DFT results

1. intermetallic Mo₄CoPtNi₂ (P4/mmm): LDA calculated bandgap 0.00 eV
2. intermetallic CaMg₁₄Nb (P6̄m2): r²SCAN N(E) within ~0.4 eV of EF 0.538 states/eV per atom
3. indium monosulfide (Pnnm), point defect As_{S}, 25% As-doped: GGA-PBE lattice parameter a 5.605 Å, lattice constant b 10.00 Å, unit cell dimension c 4.087 Å, ⟨d⟩ from the doped site to its 3 NNs 2.659 Å, ΔV/V (per-atom volumes) 10.91 %
4. intermetallic Co₂PdNi₂(1 1 0) (I4mm), 5.3 Å thick: LDA surface formation energy 2.67 J m⁻²
5. wurtzite aluminum antimonide: HSE06@PBE calculated smallest direct gap 1.581 eV [experimental value: AlSb (phase not stated): smallest direct gap 2.3 eV (0 K, at zone centre)]
6. SrAg4PbO4 (C2), N substituting for O (3-fold site), 1 in 12: r2SCAN+rVV10 calculated largest Eg near the Fermi energy 1.107 eV, calculated HOMO-LUMO energy gap ΔEHL 0.734 eV
7. AgP2VSe6 (C2), sheet, 1 layer: HSE03 total magnetic moment per atom 0.20 μB/atom
8. silicon carbide (I4̄m2), point defect N_{C}, +1% biaxial strain in the (001) plane, 1/27 doping: vdW-DF-cx (remark: doubtful: it includes the strain energy of another functional's geometry) substitution energy E_sub -1.10 eV
9. orthorhombic tridymite (silica) (C222₁), (1 1 0) facet, 4.3 Å thick: HSE06@PBE electron affinity 2.32 eV [experimental value: SiO2 (phase not stated): electron affinity 0.9 eV]
10. Hf₂Sn₂S₅O₃ (Cm): r²SCAN (remark: doubtful) hole effective mass mh* harmonically averaged over directions 1.013 m_e
11. MgCd₂SeTe₂(112̄0) (P3m1), 9.1 Å thick: HSE06@PBE calculated bandgap 2.36 eV
12. thallium arsenide TlAs, film with its surfaces parallel to the (110) planes, approx. thickness 9 Å, P instead of the outermost As: GGA-PBE ionization energy 4.92 eV